Calculated properties

| crystal | symmetry | case | functional | remark | lowest principal value of the migration dipole tensor, P_saddle − ⟨P_ground⟩ with the ground state averaged over its orientations (positive when it dilates the lattice) [eV] | ΔP2 (ΔP1 ≤ ΔP2 ≤ ΔP3), principal values of the saddle-point elastic dipole minus the orientation-averaged ground-state dipole, positive = expansive [eV] | largest principal value of the saddle-point elastic dipole tensor relative to the orientationally averaged ground-state dipole tensor (positive for lattice expansion) [eV] |
|---|---|---|---|---|---|---|---|
| cubic C (carbon) | No. 227 | diffusion of interstitial Ni, path: the lowest for long-range travel, charge 0 | HSE | the same calculation in r2SCAN missed its lab check | -19.5 | -11.1 | 16.3 |